Relaxed structures from a DFT study of interstitial O near the interface of Al2O3 on Al0.25Ga0.75N(0001)

They can include metastable forms and reference structures, such as a clean host or a free molecule. Learned potentials proposed many of the starting structures, and made any amorphous part.

A periodic cell (Al142Ga112H8N150O159, charge -2), relaxed in HSE06:
571
Lattice="11.037 11.47 0 -11.92 11.47 0 -0.3357 -0.4538 23.5157" pbc="T T T"
N -8.43 12.36 0.013
N 3.045 12.356 0.024
N 5.13 14.648 0.05
N 2.526 3.999 0.12
N -0.532 4.795 0.115
N -3.639 5.496 0.07
N 0.793 10.092 0.069
N -6.344 14.652 0.053
N 2.08 15.469 0.114
N -0.972 16.267 0.109
N -4.077 16.97 0.077
N 0.356 21.567 0.06
N 0.353 1.684 0.206
N 4.708 6.295 0.208
N -4.56 8.599 0.176
N 6.918 8.597 0.194
N -7.532 9.335 0.247
N -0.088 13.152 0.202
N -3.197 13.872 0.153
N 8.278 13.868 0.159
N 4.265 17.763 0.199
N 1.731 7.082 0.287
N -1.442 7.845 0.325
N 3.94 9.332 0.261
N -2.371 10.927 0.315
N 9.111 10.923 0.333
N -5.388 11.637 0.318
N 6.089 11.633 0.328
N 1.289 18.555 0.276
N -1.881 19.317 0.323
Al -6.75 12.932 0.728
Al 4.727 12.927 0.735
Ga 1.737 13.65 0.728
Ga -9.738 13.651 0.725
Ga -1.445 14.478 0.748
Ga -4.574 15.193 0.687
Ga 6.902 15.188 0.689
Ga -1.005 3.007 0.755
Ga 1.219 5.252 0.807
Ga -1.908 6 0.808
Ga -4.943 6.768 0.77
Ga -8.916 10.629 0.751
Ga 2.558 10.623 0.767
Ga -0.531 11.34 0.806
Ga -7.603 15.937 0.766
Ga 3.871 15.936 0.761
Ga 0.776 16.726 0.8
Ga -2.35 17.473 0.807
Ga -5.386 18.234 0.784
Al 3.042 19.048 0.837
Ga -0.089 19.827 0.848
Ga -0.967 22.811 0.812
Al 3.483 7.574 0.852
Ga 0.35 8.352 0.857
Ga -2.815 9.097 0.89
Ga 8.664 9.093 0.901
Al -5.816 9.838 0.856
Al 5.659 9.835 0.869
Al -3.641 12.192 0.877
Al 7.838 12.188 0.888
N -0.966 2.965 2.71
N 4.31 4.488 2.727
N -4.96 6.79 2.726
N 6.517 6.796 2.74
N 3.393 7.557 2.74
N -5.823 9.883 2.742
N -8.934 10.667 2.712
N 2.543 10.662 2.729
N -0.535 11.365 2.749
N -6.753 12.86 2.671
N 4.723 12.856 2.68
N -9.77 13.636 2.7
N 1.707 13.632 2.704
N -1.406 14.435 2.701
N -4.524 15.194 2.685
N 6.952 15.188 2.69
N 3.868 15.953 2.723
N 2.951 19.024 2.724
N 1.236 5.297 2.762
N -1.868 6.008 2.764
N 0.389 8.303 2.799
N -2.755 9.085 2.806
N 8.72 9.087 2.818
N 5.652 9.886 2.755
N 10.945 11.369 2.755
N -3.682 12.148 2.754
N 7.795 12.147 2.767
N 0.794 16.767 2.753
N -2.31 17.482 2.762
N -0.052 19.776 2.79
Ga -7.621 9.361 3.334
Al -5.422 11.648 3.332
Al 6.056 11.645 3.348
Al -8.482 12.397 3.334
Al 2.995 12.393 3.345
Ga -3.188 13.943 3.348
Ga -6.284 14.662 3.316
Ga 5.192 14.656 3.321
Ga 2.102 15.439 3.344
Ga 4.306 17.747 3.342
Ga 0.366 1.694 3.363
Ga 2.548 3.97 3.353
Ga -0.53 4.741 3.388
Ga -3.649 5.494 3.353
Ga 4.748 6.277 3.358
Al 1.678 7.038 3.383
Ga -1.414 7.801 3.386
Ga -4.524 8.568 3.392
Ga 6.948 8.575 3.411
Ga 3.861 9.36 3.359
Ga 0.801 10.111 3.41
Ga -2.319 10.883 3.39
Ga 9.161 10.884 3.4
Ga -0.083 13.159 3.359
Ga 8.292 13.939 3.359
Ga -0.974 16.212 3.378
Ga -4.091 16.97 3.358
Al 1.235 18.509 3.369
Ga -1.854 19.273 3.384
Ga 0.365 21.583 3.4
N -5.4 11.632 5.23
N 6.079 11.634 5.249
N -8.516 12.358 5.247
N 0.321 1.713 5.321
N -2.69 2.461 5.318
N 2.548 3.963 5.304
N -0.546 4.694 5.346
N -3.662 5.524 5.306
N -6.686 6.297 5.298
N 4.793 6.302 5.312
N 1.664 7.024 5.282
N -1.443 7.827 5.336
N -4.482 8.537 5.338
N -7.652 9.371 5.279
N 3.835 9.375 5.309
N -10.651 10.121 5.344
N -2.307 10.825 5.336
N 2.96 12.351 5.263
N -0.133 13.175 5.316
N -3.135 13.938 5.301
N -6.272 14.676 5.268
N 5.203 14.667 5.279
N 2.099 15.431 5.295
N -0.993 16.165 5.333
N -4.107 17.007 5.308
N 1.218 18.493 5.266
N -1.884 19.302 5.332
N 6.987 8.555 5.36
N 0.818 10.118 5.356
N 9.176 10.829 5.352
Ga -4.061 3.715 5.918
Ga 4.326 4.491 5.906
Ga -1.87 6.013 5.926
Al -4.947 6.782 5.896
Al 6.529 6.796 5.912
Ga -8.054 7.566 5.904
Ga 3.429 7.566 5.931
Al -2.742 9.077 5.935
Al 8.735 9.075 5.939
Ga -5.852 9.834 5.872
Ga 5.627 9.853 5.932
Al -8.923 10.627 5.929
Al 2.545 10.616 5.944
Ga -3.629 12.142 5.909
Ga 7.844 12.135 5.935
Ga -6.747 12.895 5.888
Ga 4.732 12.882 5.91
Al -1.417 14.417 5.948
Ga -4.504 15.193 5.92
Ga 3.876 15.959 5.887
Ga 0.778 16.711 5.949
Ga -2.312 17.487 5.922
Ga -0.092 19.791 5.939
Ga -0.084 -0.088 5.973
Ga 2.108 2.18 5.969
Al -0.967 2.945 5.957
Ga 1.232 5.239 5.967
Ga 0.348 8.315 5.953
Ga -0.545 11.375 5.988
Ga 1.65 13.646 5.953
N 4.287 4.47 7.839
N -4.942 6.765 7.779
N 6.534 6.798 7.79
N -2.726 9.093 7.828
N 8.755 9.088 7.832
N -5.901 9.808 7.8
N -8.897 10.604 7.827
N 2.559 10.585 7.846
N -6.746 12.9 7.828
N -1.415 14.363 7.849
N 3.83 15.938 7.826
N -0.047 -0.059 7.928
N 2.086 2.209 7.944
N -0.966 2.888 7.867
N -4.035 3.673 7.869
N 1.268 5.207 7.94
N -1.851 5.996 7.865
N -8.048 7.593 7.852
N 3.436 7.599 7.877
N 0.35 8.302 7.899
N 5.577 9.855 7.879
N -0.528 11.404 7.946
N -3.641 12.167 7.857
N 7.843 12.155 7.892
N 4.719 12.891 7.86
N 1.616 13.675 7.927
N -4.47 15.163 7.859
N 0.813 16.68 7.919
N -2.286 17.477 7.856
N -0.085 19.783 7.885
Ga -6.72 6.272 8.402
Ga 4.767 6.272 8.436
Ga -4.514 8.577 8.409
Ga -5.42 11.603 8.365
Ga 5.189 14.681 8.442
Al -2.717 2.427 8.464
Al 2.598 3.952 8.517
Ga -0.555 4.704 8.516
Ga -3.627 5.495 8.462
Ga 1.686 7.039 8.531
Ga -1.423 7.784 8.513
Ga 6.963 8.596 8.455
Al -7.628 9.35 8.453
Al 3.847 9.347 8.502
Ga -10.65 10.091 8.547
Ga 9.206 10.872 8.51
Ga 6.059 11.636 8.52
Ga 2.953 12.37 8.525
Al -3.168 13.903 8.471
Ga -6.27 14.675 8.474
Al 2.128 15.421 8.479
Ga -1.012 16.172 8.515
Ga -4.069 16.99 8.458
Ga 1.235 18.507 8.502
Ga -1.854 19.255 8.513
Al 0.359 1.679 8.567
Ga 0.789 10.088 8.567
Ga -2.331 10.893 8.565
Ga -8.477 12.382 8.57
Al -0.12 13.146 8.559
O -5.579 11.407 10.193
N -2.69 2.445 10.345
N -6.708 6.241 10.319
N 4.786 6.244 10.341
N -4.539 8.62 10.336
N -7.648 9.357 10.348
N -3.1 13.963 10.321
N 2.686 3.97 10.424
N -3.651 5.498 10.408
N 6.947 8.679 10.384
N 3.835 9.368 10.402
N -6.256 14.693 10.387
N 5.168 14.711 10.377
N 2.211 15.433 10.386
N -4.078 17.035 10.384
N 0.344 1.679 10.508
N -0.586 4.684 10.482
N 1.691 7.018 10.497
N -1.424 7.749 10.458
N -10.606 10.048 10.511
N 0.814 10.053 10.528
N -2.37 10.899 10.508
N 9.232 10.876 10.453
N 6.019 11.64 10.486
N -8.462 12.345 10.531
N 2.931 12.339 10.495
N -0.126 13.143 10.501
N -1.022 16.169 10.479
N 1.248 18.487 10.469
N -1.839 19.236 10.456
Ga -4.064 3.686 10.914
Ga 1.261 5.182 10.915
Ga -4.969 6.813 10.939
Al -5.89 9.813 10.9
Ga -4.447 15.201 10.892
Ga 0.799 16.665 10.898
Al -1.001 2.916 11.046
Ga 6.511 6.828 10.987
Ga 3.507 7.522 11.044
Ga -7.989 7.556 10.962
Ga -2.756 9.101 10.994
Ga 8.756 9.098 11.009
Al 5.588 9.859 11.005
Ga 4.687 12.956 11.043
Al -7.463 15.975 11.043
Al 3.94 16.003 10.98
Ga 2.161 2.218 11.143
Al -8.897 10.6 11.135
Al 2.534 10.578 11.133
Ga 7.849 12.133 11.062
Ga 1.646 13.683 11.068
Al -1.441 14.392 11.075
Ga -0.087 19.733 11.146
Ga -1.926 5.991 11.171
Ga 0.334 8.253 11.153
Ga -11.955 11.298 11.188
Ga -0.587 11.304 11.229
Ga -6.642 12.896 11.241
Ga -2.369 17.479 11.179
Ga -3.592 12.361 11.467
H -2.298 12.546 12.446
N -5.185 12.749 12.456
O -6.108 9.784 12.642
H 7.874 12.173 12.602
O 1.141 5.032 12.742
O -4.865 7.271 12.706
O 6.631 7.331 12.739
O 5.312 9.795 12.738
O -4.233 15.187 12.738
O -6.952 16.168 12.735
O 4.286 16.204 12.743
O 0.81 16.528 12.741
O 3.881 7.257 12.829
O -7.613 7.414 12.763
O -2.42 8.943 12.819
O 6.888 14.838 12.751
O -2.835 20.466 12.835
O -1.123 3.008 12.865
O -8.843 10.797 12.944
O 2.606 10.783 12.937
O 4.322 13.479 12.863
O -7.501 13.715 12.897
O -1.358 14.608 12.889
O 1.734 2.478 13.013
O -2.458 6.092 13.009
O -0.222 10.705 13.009
O 1.488 13.928 12.99
O -2.835 17.658 13.01
O -0.648 22.239 12.994
O 0.226 7.895 13.06
O -0.175 19.396 13.061
Al -5.869 14.488 13.239
Al -3.317 7.617 13.538
Al 5.254 14.856 13.624
Al -3.743 19.142 13.57
Al 0.433 3.623 13.681
Al 5.264 8.131 13.709
Al -6.148 8.214 13.656
Al -7.212 10.681 13.719
Al -2.985 14.362 13.714
Al 0.182 15.092 13.684
Al -2.74 2.851 13.756
Al 0.861 6.411 13.81
Al 4.19 10.64 13.835
Al 3.528 17.459 13.81
Al 0.416 17.895 13.799
Al 4.043 5.713 13.944
Al -0.908 9.197 13.934
Al -1.315 20.727 13.941
Al 2.911 13.619 13.994
Al -8.744 13.917 14.087
Al 1.141 11.159 14.21
Al -10.311 11.269 14.216
O -0.364 5.378 14.617
O 8.225 12.749 14.629
O -3.2 12.807 14.625
O -0.77 16.884 14.631
O 2.375 6.249 14.714
O -4.504 8.516 14.72
O 1.969 17.66 14.696
Al -2.147 5.704 14.806
O 6.963 8.535 14.776
O -7.191 9.269 14.805
O -6.513 11.843 14.799
O 5.088 11.816 14.816
Al -2.574 17.186 14.79
O 3.768 3.982 14.9
O -6.367 6.729 14.898
O 4.218 9.228 14.877
O 3.713 15.013 14.851
O 5.115 6.702 14.967
O -1.886 7.599 14.995
O 2.638 12.186 15.035
O -0.003 12.296 15.049
O -5.324 14.402 14.972
O -2.318 19.092 15.016
O 0.37 0.83 15.065
O -2.454 3.95 15.063
O -1.994 10.198 15.101
O 9.475 10.2 15.125
O -8.968 12.405 15.073
O 6.244 14.372 15.087
O -2.85 15.426 15.083
O 0.338 21.209 15.145
O 0.765 9.672 15.161
Al -1.76 11.929 15.241
Al -4.945 12.566 15.211
Al 9.688 11.922 15.289
O 0.792 3.37 15.414
Al 6.583 12.534 15.428
O 0.451 14.853 15.423
O -3.959 5.839 15.535
O -4.354 17.326 15.538
Al -3.475 9.527 15.79
Al 8.007 9.522 15.842
Al -4.973 7.228 15.99
Al 6.516 7.209 16.018
Al -4.459 15.589 16.098
Al -3.978 4.131 16.189
O -4.26 10.987 16.283
Al -7.472 12.283 16.291
Al -0.556 16.228 16.341
Al -0.134 4.746 16.351
O 7.279 11.004 16.409
Al 4.051 12.206 16.353
Al 0.533 1.932 16.547
Al 2.303 6.375 16.463
Al -7.448 9.054 16.496
Al 0.107 13.412 16.548
Al 1.913 17.834 16.457
Al 4.018 9 16.571
Al 3.911 15.331 16.596
Al -7.629 15.464 16.578
O -8.968 8.127 16.724
O -1.191 1.279 16.814
O -1.755 5.694 16.828
O 2.485 8.115 16.809
Al 0.98 9.142 16.805
O -1.59 12.73 16.785
Al 0.56 20.634 16.778
Al -1.842 7.48 16.913
O -5.784 12.826 16.908
O -2.152 17.179 16.853
Al -2.268 18.957 16.911
O 0.7 6.134 16.958
O -3.501 8.181 16.965
O 5.695 12.783 17.025
O 0.32 17.586 16.957
O -3.927 19.65 17.011
O 3.378 13.737 17.144
O -8.087 13.836 17.114
O 5.309 7.939 17.244
O -6.185 7.953 17.193
O -7.571 10.685 17.244
O -6.012 15.935 17.202
O 5.49 15.881 17.241
O -0.682 8.788 17.318
O 3.938 10.644 17.301
O 2.844 16.593 17.309
O -1.092 20.256 17.307
O 3.242 5.204 17.396
O -0.675 14.879 17.54
O -0.225 3.412 17.574
O -3.471 15.173 17.636
O -2.998 3.705 17.683
Al -4.79 11.761 17.788
Al 6.72 11.751 17.926
Al -2.35 13.849 17.904
Al -1.877 2.39 17.975
O -10.417 12.818 17.996
O 1.056 12.824 18.025
O -9.904 9.832 18.38
O 1.553 9.834 18.396
Al -2.854 16.698 18.533
Al -2.406 5.25 18.566
O -3.467 12.541 18.572
O 8.026 12.579 18.669
Al -8.644 13.738 18.787
Al 2.798 13.711 18.811
O -1.764 7.112 18.87
Al -6.422 7.603 18.919
O -2.186 18.626 18.884
Al 5.061 7.585 18.961
Al -1.211 9.226 18.987
O -5.597 10.727 19.004
Al -6.03 16.022 19.019
Al -1.647 20.668 18.982
O 5.891 10.707 19.088
Al -10.407 11.41 19.104
Al 1.059 11.406 19.125
Al 5.437 16.027 19.058
O 2.105 3.599 19.245
O -2.808 10.021 19.226
O 8.679 10.028 19.232
Al -7.417 10.591 19.151
Al 4.069 10.572 19.212
O -0.653 10.943 19.199
O 1.644 15.074 19.222
Al 2.48 16.698 19.247
O -1.079 22.394 19.193
Al 0.273 3.358 19.344
Al 2.917 5.245 19.273
O -6.831 5.94 19.315
O -7.74 8.749 19.256
O 3.734 8.735 19.287
Al -0.198 14.827 19.318
O 4.663 5.927 19.363
O 1.673 6.578 19.41
O 1.254 18.051 19.383
O -0.935 2.061 19.502
O -0.849 4.839 19.521
Al 1.932 8.379 19.537
Al -2.12 11.87 19.532
O -8.52 12.026 19.451
O 2.947 12.004 19.479
O -1.433 13.551 19.462
O -7.122 14.677 19.535
O 4.327 14.68 19.54
O -1.292 16.32 19.497
Al 1.504 19.855 19.531
O -3.961 5.126 19.584
Al 9.393 11.857 19.568
O -4.398 16.589 19.572
Al -0.191 6.577 19.691
Al -4.406 9.649 19.702
Al 7.1 9.611 19.731
Al -0.624 18.051 19.682
O -5.005 8.047 19.793
O 6.484 8.024 19.826
O 0.102 8.441 19.965
O -0.315 19.914 19.968
O -10.334 11.144 21.018
O 1.126 11.141 21.036
O 0.537 3.523 21.229
O 3.035 5.046 21.195
O -7.495 10.547 21.173
O 3.973 10.539 21.198
O -5.214 13.475 21.233
O 6.259 13.48 21.232
O 0.084 14.982 21.211
O 2.594 16.508 21.178
O -9.428 8.609 21.35
O -2.658 12.005 21.271
O 8.836 11.999 21.299
O 2.034 8.608 21.356
O -8.508 13.68 21.438
O 2.953 13.675 21.436
Al -6.698 14.336 21.412
Al 4.769 14.332 21.418
O 5.34 16.153 21.43
O -2.559 3.768 21.484
Al -3.901 5.049 21.517
O -0.677 6.293 21.461
O -4.277 9.7 21.481
O 7.222 9.682 21.505
Al -8.73 11.857 21.538
O -2.999 15.243 21.481
O -6.129 16.148 21.456
Al -4.341 16.518 21.512
O -1.107 17.76 21.454
O -3.478 6.852 21.603
O -6.664 7.567 21.599
O 4.814 7.569 21.617
O -1.476 9.201 21.628
Al 0.459 9.527 21.633
Al 2.733 11.849 21.554
O -3.912 18.315 21.612
O -1.907 20.669 21.627
Al 0.031 21 21.62
Al 2.235 3.554 21.747
Al -0.898 4.468 21.703
Al -4.867 8.008 21.735
Al 1.78 15.025 21.74
Al -1.339 15.939 21.7
Al 4.468 5.817 21.849
Al 6.615 7.998 21.763
Al -3.598 13.515 21.772
Al 7.878 13.509 21.776
Al 4.017 17.291 21.844
Al -7.805 8.943 21.891
Al 3.659 8.93 21.907
Al -1.864 7.462 22.013
Al -2.755 10.403 22.007
Al 8.738 10.395 22.028
Al -2.297 18.93 22.009
H 0.011 1.209 22.703
H -0.425 12.676 22.698
H 1.365 6.651 22.784
H -5.697 11.165 22.809
H 5.783 11.158 22.82
H 0.918 18.124 22.773
